{"compound": "slab model of the orthorhombic Pca21 Hf0.5Zr0.5O2 (011) surface (free-standing, 8 cation layers)", "system": "polar axis: c, ordering: alternate Hf/Zr planes, positive-face adsorbate: F⁻, negative-face adsorbate: H⁺, coverage: 1 of each per 37 Å² cell", "method": "HSE06 on r2SCAN+rVV10 geometries", "remark": "not checked against measurements", "specific surface energy (mean of both faces, relative to the crystal and free HF at 0 K) [J/m²]": 0.95, "excess energy over the bulk monoclinic (P21/c) polymorph and free HF molecules at 0 K [meV per cation]": 344.7, "E(parent bulk) − E(monoclinic P21/c bulk) [meV per cation]": 66.5}
{"compound": "reaction Ti(N(CH3)2)3* → Ti(N(CH3)2)2* + N(CH3)2* on Si-terminated TiSi(210) (axes b < c < a)", "method": "harmonic transition-state theory on r2SCAN+rVV10//rev-vdW-DF2", "remark": "the same calculation in rev-vdW-DF2 missed its lab check on barriers", "log10 of the forward rate constant in s⁻¹ at 200 °C": 4.3, "log10 of the forward rate constant in s⁻¹ at 300 °C": 6.1, "log10 of the forward rate constant in s⁻¹ at 400 °C": 7.3, "log10 of the site-normalized backward rate constant in s⁻¹ at unit coverages, 300 °C": 10.0}
{"compound": "β-phase ZrF4(-111)", "system": "ligand transfer F* + SiHCl(CH3)2 → Cl* + SiHF(CH3)2, which hands Cl to a top Zr atom (originally bonded to 6 F), 1.80 nm^2 surface supercell", "method": "ωB97M-V//r2SCAN+rVV10", "remark": "not checked against measurements", "pre-reaction adsorption energy, negative for a bound state [eV]": -0.68, "net reaction energy including product desorption, relative to the separated reactants [eV]": -0.09, "energy of the adsorbed products relative to the separated reactants, before desorption [eV]": -0.54, "product desorption energy [eV]": 0.46}
{"compound": "Al(CH3CH(CH2)CH3)3 adsorbed on Al/Ni-terminated NiAl(110) precovered with 12.2 Al per nm²", "system": "cell cross-section 1.64 nm^2", "method": "RPBE//rev-vdW-DF2", "remark": "the same calculation in rev-vdW-DF2 missed its lab check on clean surfaces; an adsorbed state may be short-lived", "adsorption energy relative to that on the clean surface (positive = destabilized) [eV]": -0.16}
{"compound": "amorphous SiO2 with 4.1 OH per nm²", "system": "intact adsorbed Ta(NMe2)5, coverage 0.69 per nm²", "method": "r2SCAN on r2SCAN+rVV10 geometries", "remark": "one small patch, and a learned potential made the glass; the surface is metastable, as it has a lower form; at best metastable, as a reacted form is lower", "E_vac(with adsorbate) − E_vac(without adsorbate) [eV]": -0.42}
{"compound": "adsorbate-free anatase TiO2(101)", "system": "reaction HfCl3* → HfCl2* + Cl* (further dissociation; following HfCl4 → HfCl3* + Cl*; the grafted Hf is bonded to three O of the surface), periodic surface cell, 1.16 nm²", "method": "ωB97M-V//r2SCAN+rVV10", "remark": "not checked against measurements", "barrier height [eV]": 0.11, "backward reaction barrier [eV]": 0.00}
{"compound": "isolated S⁰–Pd⁰ atom pair", "system": "lowest state found, E(AB) − E(A) − E(B)", "method": "scalar-relativistic r2SCAN", "remark": "not checked against measurements", "E_int at R = 0.6 Å [eV]": 768.8, "E_int at R = 0.7 Å [eV]": 467.0, "E_int at R = 0.8 Å [eV]": 284.0, "E_int at R = 0.9 Å [eV]": 168.9, "E_int at R = 1 Å [eV]": 101.1, "E_int at R = 1.1 Å [eV]": 61.17}
{"compound": "oxygen-deficient HfO2 in the antipolar Pbca phase, with 3.12% of oxygen sites empty and no charge compensation", "system": "epitaxially matched to polar-phase (001) at 0% in-plane biaxial strain, oriented to minimize its own energy, Hf32O62 cell", "method": "r2SCAN+rVV10", "ECN(Hf)": 6.6, "mean bond distance of Hf to its bonded neighbours [Å]": 2.130, "ECN(O)": 3.4, "mean bond distance of O to its bonded neighbours [Å]": 2.128}
{"compound": "wurtzite AlN co-doped with Mg (8.33% of cation sites) and Hf (8.33% of cation sites)", "system": "(0001) film, -1% biaxial strain, one Al40Mg4Hf4N48 SQS", "method": "r2SCAN+rVV10", "(Z*11 + Z*22)/2 of Al, mean, with axis 3 along c [e]": 2.56, "mean Z*zz of Al (z ∥ c) [e]": 2.71, "(Z*11 + Z*22)/2 of Mg, mean, with axis 3 along c [e]": 1.83, "mean Z*zz of Mg (z ∥ c) [e]": 2.04, "(Z*11 + Z*22)/2 of Hf, mean, with axis 3 along c [e]": 3.53, "mean Z*zz of Hf (z ∥ c) [e]": 3.97}
{"compound": "Ir(CH2CCH2) adsorbed on the Ir (211) facet", "method": "optB88-vdW//rev-vdW-DF2", "remark": "the same calculation in rev-vdW-DF2 missed its lab check", "formation energy, ΔE_form, using solid Ir, CH4 gas and H2 gas as references [eV]": 2.15}
{"compound": "isolated As⁰–Rh⁰ atom pair", "system": "lowest-energy state found, μ > 0 for Rh(δ+) polarity", "method": "scalar-relativistic r2SCAN", "net electric dipole at a pair distance of 0.3 Å [D]": -2.42, "net electric dipole at a pair distance of 0.35 Å [D]": -1.51, "net electric dipole at a pair distance of 0.4 Å [D]": -0.28, "net electric dipole at a pair distance of 0.45 Å [D]": 2.47, "net electric dipole at a pair distance of 0.5 Å [D]": -2.21, "net electric dipole at a pair distance of 0.6 Å [D]": -2.17}
{"compound": "HCl-modified H:Si0.5Ge0.5(100)-(2×1) (4.9 added HCl/nm², originally one H per dimer atom)", "system": "recoil ejection of SiCl3 from the surface, SiCl3 launched as a whole with 3.918 eV along the outward normal, its Si having 1 bond to surface Ge and lying 1.18 Å below the outermost atom, 1.22 nm² surface cell, T = 0 K, single trajectory", "method": "r2SCAN molecular dynamics", "largest substrate-atom displacement u_max at the instant the emitted SiCl3 gets clear [Å]": 1.36}
{"compound": "gas-phase reaction Al(CH3CH(CH3)O)I2 → Al(CH3CH(CH3)O)I + I", "method": "RPBE//PBE0-D3(BJ)", "remark": "not checked against measurements", "ΔHr(T = 298 K) [kJ/mol]": 291.6}
{"compound": "CH2C(CH2)NCCH2 adsorbed on the Al-terminated θ-CuAl2(001) surface", "method": "RPBE//rev-vdW-DF2", "remark": "the same calculation in rev-vdW-DF2 missed its lab check; the surface itself rearranges", "formation energy (gas-phase references: CH4, NH3, H2) [eV]": 6.34}
{"compound": "gas-phase dissociative ionization e⁻ + CF3COMe → CF3 + CH3CO⁺ + 2 e⁻", "system": "parent molecule: 1,1,1-trifluoroacetone", "method": "B2GP-PLYP-D3(BJ)//ωB97X-D3(BJ)", "remark": "this method's mean absolute error is over its lab check's limit", "0 K thermochemical threshold energy [eV]": 10.40}
{"compound": "single NbOCl2 sheet adopting the NbOI2 crystal structure", "system": "at -2% strain along the halogen-bridged axis with the other axis held, relaxed from a polar start", "method": "r2SCAN+rVV10", "remark": "this method missed its lab check", "polar displacement of the metals along the metal-oxygen chain axis [Å]": 0.119}
{"compound": "a-InGaZnO (In:Ga:Zn = 4:2:3)", "system": "O atom (neighbours Ga at 1.89 Å (which has 5 O), Zn at 2.08 Å (5 O), In at 2.10 Å (6 O), In at 2.26 Å (6 O)), pristine structure from quench run 4, 1 eV line broadening, absolute energy scale set by the measured peak of ZnO", "method": "LAK with a full core hole on r2SCAN geometries", "remark": "such values missed their lab check; a learned potential made the glass", "O K-edge onset energy (σ = 0.25 Mb) [eV]": 531.97, "centre of gravity of the oxygen K-edge X-ray absorption spectrum over 528–548 eV [eV]": 538.98, "O K-edge XAS peak position (1st of 5 peaks) [eV]": 534.0, "energy of the 2nd of 5 peaks in the O K-edge XANES [eV]": 537.6, "O K-edge photoabsorption peak location (no. 3 of 5) [eV]": 539.6, "location of the 4th of 5 maxima in the O K-edge absorption cross-section [eV]": 541.7}
{"compound": "bare Ru(0001)", "system": "reaction Hf(NEtMe)4 → C12H31HfN4* + H* (by C-H scission; Hf(NEtMe)4 = tetrakis(ethylmethylamido)hafnium) at a full inhibitor layer of ethanol (bound by EtOH → C2H5O* + ½ H2; 5.7 per nm²), 1.57 nm² cell", "method": "r2SCAN+rVV10", "remark": "not checked against measurements; an unconfirmed saddle; the inhibitors move aside, over an unknown barrier", "transition-state level, with the zero of energy at the separated reactants [eV]": 1.08, "energy barrier with respect to the adsorbed state [eV]": 1.79, "increase in TS energy caused by the inhibitor, relative to the uninhibited surface, each at its best site [eV]": 4.54}
{"compound": "aqueous cleavage of the Si-H bond of SiH(SiH3)2-H (a cluster model of silicon) by HF with H3O⁺", "system": "3 extra explicit H2O, [preassociated etchant] = 1 M, direct route, no adduct", "method": "LC-ωPBE-D3(BJ)/SMD//B3LYP-D4", "remark": "this method missed its lab check", "activation free energy at 25 °C (largest rise from the reactants or any earlier minimum) [kJ/mol]": 104.8, "log10 of the per-bond transition state theory rate in s⁻¹ at 25 °C with 1 M preformed etchant complex": -5.6}
{"compound": "Si(100)-(2×1), with one H on each dimer atom", "system": "band of the bend of CH bonded to two C and Hf (mixed with the C-C stretch of CH bonded to two C and Hf; the highest in wavenumber of 6 such; 2 modes per cell) at the reacting site after the step Si-H* + HfCp(NMe2)3 → Si-Hf(C5H5)(NMe2)2* + HNMe2, 1.2 nm² cell", "method": "rev-vdW-DF2", "remark": "the product may have lower forms", "intensity-weighted mean harmonic frequency [1/cm]": 1423}
{"compound": "amorphous In2O3 (a-In2O3)", "system": "O atom (bonded to 4 In; 3.39 Å from the defect) at interstitial H (charge -1; as H on metal; nearest metals In at 1.8 Å, In at 2.0 Å, In at 2.2 Å, In at 3.0 Å and In at 3.4 Å)", "method": "r2SCAN", "remark": "not checked against measurements; a learned potential made the glass; usually not the lowest form at this charge; includes a lasting rearrangement of the glass; without the cell's charged background, about 0.2 eV higher per unit of positive charge; with the core hole its sign may differ", "O 1s XPS binding energy shift (initial-state approximation) referenced to the mean of all O sites in the defect-free film [eV]": -0.01, "O 1s binding energy shift in the initial-state approximation, relative to the same atom without the defect [eV]": 0.02}
{"compound": "intermetallic RuTi", "space_group": "No. 221", "system": "molybdenum diffusing by the vacancy mechanism, substitutional on the Ti site, paired with V_Ti", "method": "PBEsol on r2SCAN geometries", "remark": "the same calculation in r2SCAN missed its lab check", "diffusion activation energy at constant vacancy concentration [eV]": 3.06}
{"compound": "amorphous InGaZnO4 (a-InGaZnO4)", "system": "Ga atom (bonded to 5 O; 2.33 Å from the defect) at an O vacancy holding two H (charge +2; as one H on metal and a hydroxyl; the missing O was bonded to 1 In and 2 Ga; nearest metals Ga at 1.9 Å, Ga at 2.1 Å, In at 2.3 Å, Zn at 2.9 Å and Zn at 3.1 Å)", "method": "HSE06 on r2SCAN geometries", "remark": "such values missed their lab check; a learned potential made the glass; includes a lasting rearrangement of the glass; the sign means little, as η is near 1", "⁷¹Ga QCC (C_Q) [MHz]": -13.9}
{"compound": "a parallel bilayer of WSe2 in AbA AbA stacking", "system": "at -2% biaxial strain, sites lettered from the bottom, anions in capitals", "method": "HSE06-D3(BJ) on r2SCAN+rVV10 geometries", "remark": "not checked against measurements; sensitive to the layer spacing, which this method didn't relax", "total energy minus that of the AbA BcB stacking sequence [meV per unit cell]": 131.91}
{"compound": "TlCu6S4 (thallium copper sulfide)", "space_group": "No. 139", "system": "r2SCAN lattice parameters and atomic positions", "method": "r2SCAN + SOC + Boltzmann transport with a constant mean free path", "remark": "the same calculation in r2SCAN missed its lab check; so anisotropic that a polycrystal's value can lie far from the mean", "ordinary Hall effect (OHE) coefficient in a weak a-axis magnetic field at 295 K (negative for electrons) [×10⁻¹⁰ m³/C]": 5.90, "295 K low-field ordinary Hall coefficient (B along c, electrons negative, holes positive) [×10⁻¹⁰ m³/C]": 9.92, "ordinary RH at 295 K (low-field limit, directional average, negative if electron-like) [×10⁻¹⁰ m³/C]": 7.24}
{"compound": "gas-phase silylation reaction SiH(CH3)3 + SiH4 → CH3SiH(CH3)SiH3 + CH4", "method": "r2SCAN-D4//ωB97X-D3(BJ)", "remark": "not checked against measurements", "ΔHr(T = 298 K) [kJ/mol]": -1.1}
{"compound": "gas-phase dissociative ionization e⁻ + InBr3(SMe2) → InBr2(SMe2)⁺ + Br + 2 e⁻", "method": "r2SCAN-D4//ωB97X-D3(BJ)", "remark": "not checked against measurements", "0 K thermochemical threshold energy [eV]": 10.10}
{"compound": "gas-phase dissociation PdCl2(PMe3)⁺ → PdCl(PMe3)⁺ + Cl", "method": "ωB97M-V//ωB97X-D3(BJ)", "remark": "not checked against measurements", "reaction energy for dissociation at 0 K [eV]": 1.77}
{"compound": "the reaction CH2CH* → CH2C* + H* on Si-terminated C49-TiSi2(021) (axes a < c < b)", "method": "harmonic transition-state theory on rev-vdW-DF2", "remark": "this method missed its lab check on barriers", "log10 of the forward rate constant in s⁻¹ at 200 °C": 7.2, "log10 of the forward rate constant in s⁻¹ at 300 °C": 8.2, "log10 of the forward rate constant in s⁻¹ at 400 °C": 8.9, "log10 of the site-normalized backward rate constant in s⁻¹ at unit coverages, 300 °C": 9.2}
{"compound": "disordered RuO2 layer on Ru(0001), with 3.8 OH per nm² (a model of ruthenium's native oxide) versus amorphous SiO2 with 4.1 OH per nm²", "system": "initial uptake of tricarbonyl(trimethylenemethane)ruthenium after the inhibitor butanethiol (100 Pa; a full layer wherever it stays), precursor gas at 10 Pa", "method": "transition-state theory on rev-vdW-DF2//r2SCAN+rVV10 (no better than guessing on published processes)", "remark": "this method missed its lab check on sticking probabilities; first steps on ideal surfaces, not a film's selectivity; one patch of a glass that a learned potential made; the reference surface relaxed to a lower form; the slab has a lower form; this approach missed its lab check on selectivity; uptake on oxidised Ru may be too low", "orders of magnitude in uptake-rate ratio, oxidized Ru over SiO2, at 150 °C": -14.0}
{"compound": "polar Pca2₁ ZrO2 with cation-site fractions of 6.25% Al and 6.25% Ta", "system": "fully relaxed, one Zr28Al2Ta2O64 SQS, uniform switching through the tetragonal P4_2/nmc structure", "method": "r2SCAN+rVV10", "remark": "not checked against measurements", "energy barrier to polarisation reversal, ΔEb [meV per formula unit]": 27.2, "energy offset of the reversed-polarization state from the starting state, without dopant migration [meV per formula unit]": 3.1, "ferroelectric polarization Ps along c, half of the total reversal 2P_s [μC/cm²]": 47.5}
{"compound": "the gas-phase dissociative electron attachment e⁻ + Ru(allyl)(CO)3 → Ru(CO)3 + allyl⁻", "method": "ωB97M-V//ωB97X-D3(BJ)", "remark": "not checked against measurements", "0 K thermochemical threshold energy [eV]": 2.21}